Formula  Space group  System  Theory  Remark  Result
gas-phase reaction RuCl3 + NH3 → RuCl2(NH2) + HCl  -  -  ωB97M-V//PBE0-D3(BJ)  not checked against measurements; a ground state's spin is unsure  heat of reaction at 298 K (ΔH, negative if exothermic) 25.6 kJ/mol; reaction Gibbs free energy at 298 K and 1 bar 31 kJ/mol; reaction Gibbs free energy at 500 K and 1 bar 33 kJ/mol; reaction Gibbs free energy at 700 K and 1 bar 35 kJ/mol
bare W(110)  -  ordered monolayer of the amine C4H11N (R-NH2 → RNH2*, R = butyl), 4.04 molecules per nm², 2 per cell  r2SCAN+rVV10 on rev-vdW-DF2 geometries  not checked against measurements  per-molecule reaction energy ΔEr (from the uncoated surface and gaseous reactant, ΔEr < 0 favorable) -1.47 eV; work function of the surface without the monolayer 5.02 eV
amorphous indium gallium zinc oxide with an atomic ratio of In:Ga:Zn = 1:2:1  -  O atom (bonded to 1 In and 3 Ga; 3.61 Å from the defect) at interstitial H (charge +1; as a hydroxyl; nearest metals Ga at 2.5 Å, In at 2.7 Å, Zn at 2.7 Å, In at 2.9 Å and Ga at 2.9 Å)  LAK on r2SCAN geometries  such values missed their lab check; a learned potential made the glass  electric quadrupole coupling constant C_Q of the O-17 nucleus -2.86 MHz
AbA-BcB-CbC-BaB-stacked 4-layer WSe2  -  sites lettered from the bottom, anions in capitals  optB86b-vdW  not checked against measurements  lattice constant a (taken from the isolated layer and kept fixed) 3.297 angstrom; interlayer binding energy Eb per interface 25.00 meV Å⁻²; electrostatic potential difference (vacuum above minus vacuum below) -101.1 mV; 2D sheet polarization normal to the plane (positive toward the top) -0.895 pC/m
pristine TiN(100)  -  SiH2I2 adsorbed on a full inhibitor layer of aniline (bound by aniline → C6H6N* + ½ H2; 4.5 per nm²), 1.78 nm² cell, gas at 10 Pa  transition-state theory on optB88-vdW//r2SCAN+rVV10  not checked against measurements; with estimated vibrations  log10 of the equilibrium fractional coverage of the molecular (non-dissociated) precursor state at 400 °C, ignoring its reactions -10.4
gaseous SiH2(nBu)⁺  -  singlet, cation of: butyldihydridosilicon  ωB97X-D3(BJ)  -  zero-point energy correction 3.826 eV
adsorbate-free β-Ga2O3(010)  -  reaction GaCl3(py)2* + 3 H* (on O) → Ga vacancy holding 3 H + GaCl3(py)2(g) (py = pyridine) at a top Ga atom (originally bonded to 3 O), 1.37 nm² cell  RPBE//r2SCAN+rVV10  not checked against measurements; a state may be metastable; crowded by its periodic images; the surface is metastable, as it has a lower form  desorption energy (E_des) of the etch product -0.29 eV
solution-phase process Si(NH2)3(N(SiH3)2) + H2O2 → Si(NH2)3(OOH) + SiH3(NHSiH3) (solvent: water)  -  undissociated molecules at 1 mol/L in pure water, no explicit solvent  ωB97M-V/SMD//B3LYP-D4  checked against only a few measurements  free energy of reaction ΔGr (T = 25 °C) -25.9 kJ/mol; Eel(products) − Eel(reactants) -9.5 kJ/mol
wurtzite GaN  P63mc  F on N's site next to a vacancy of Ga, net spin 2 μB at charge +1 and 1 μB at charge 0  HISS  the spin is unsure; such barriers missed their lab check, and real ones can be far lower  Marcus activation energy for electron capture by the defect in charge state +1 1.08 eV; Marcus barrier for hole capture in charge state 0 0.23 eV
hydroxyl-covered MgO(111) bearing 13.1 bridge-bonded OH per nm²  -  surface O atom (bonded to H and 3 Mg, and to Mg of the adsorbate; 0.1 Å above the adsorbate-free surface's top heavy atom; one of 2 alike) beside the adsorbed product of the step O-Mg(C5H5)* + H2O → O-Mg(OH)* + CpH (earlier: MgCp2 binds at O-H and loses Cp as CpH), coverage 1.09 per nm²  r2SCAN+rVV10  the product may have lower forms  bonded O–H distance 0.96 angstrom; smallest bonded O–Mg distance 2.08 angstrom; longest O–Mg bond 2.12 angstrom; O–Mg bond length to the adsorbate 2.06 angstrom
the reaction N2H4* → 2 NH2* on Hf/N-terminated HfN(100)  -  -  harmonic transition-state theory on RPBE//rev-vdW-DF2  the program warned about an electronic state  log₁₀ of the forward rate constant kf (s⁻¹) at 200 °C 11.8; log₁₀ of the forward rate constant kf (s⁻¹) at 300 °C 12.1; log₁₀ of the forward rate constant kf (s⁻¹) at 400 °C 12.3; log10 of the reverse rate constant in s⁻¹ at 300 °C, per site at unit coverages -13.2; log10 of the reactive sticking coefficient at 300 °C -0.4
asymmetric 26.5° grain boundary (7 -12 4)/(-13 -6 2) (Σ19) in fcc Cu  -  -  r2SCAN + Landauer transport  this method missed its lab check; may depend on the cell's size; may not be converged  area-specific resistance 0.186 fΩ m²; mean electron reflection probability for incidence from the (7 -12 4) grain 17.3 %; mean electron reflection probability for incidence from the (-13 -6 2) grain 17.9 %; ballistic Landauer conductance per unit area 0.9453 ×10¹⁵ S/m²
wurtzite GaN in which Zn replaces 2.08% of the cations and O replaces 2.08% of the anions  -  stress-free, one quasi-random Ga47ZnN47O cell  r²SCAN  the same calculation in r2SCAN+rVV10 missed its lab check  high-frequency dielectric constant perpendicular to the c axis 5.36; high-frequency dielectric constant parallel to the c axis 5.52
alpha-quartz SiO2  P3221  C on O's site next to Ga on Si's site, charge 0, spin 1/2, about C1 symmetry, nucleus: O with 2 Si at 1.61 Å, 2.8 Å from the atom with the most spin  DD-PBE0 on HSE06 geometries  -  a_iso(¹⁷O) -4.55 MHz; b(¹⁷O) in A∥ = a + 2b -2.33 MHz; electric quadrupole interaction constant eQV_zz/h of O-17 -4.52 MHz; Voronoi atomic spin population ρ 0.012 electrons
dissociative electron capture by gaseous BF(NH2)2 to form the BF(NH2)⁻ anion and neutral NH2  -  -  B2GP-PLYP-D3(BJ)//ωB97X-D3(BJ)  not checked against measurements  thermochemical onset at 0 K 5.18 eV
HfO2 (polar orthorhombic, No. 29) doped with Nb on 6.25% of cation sites and N on 3.12% of anion sites  -  stress-free, one quasi-random Hf30Nb2O62N2 cell, uniform polarization reversal with the polar and spacer layers swapping roles  r2SCAN+rVV10  -  cell volume per cation at the saddle point 35.06 Å^3; calculated band gap Eg (at the transition state) 3.83 eV